Task: estimate the r2SCAN result for Sn on In's site with added F near the interface of amorphous HfO2 on amorphous In2O3 (0.3 Å into the amorphous In2O3 from interface 1) (remark: one site in one model; the glass itself may hold the carrier; includes a wider rearrangement of the stack; involves a charge at which the stack's own anions bond to each other; its depth differs with its charge; the same calculation in HSE06 missed its lab check).
Answer: ε(+2/0) − E_VBM, a-In2O3 0.34 eV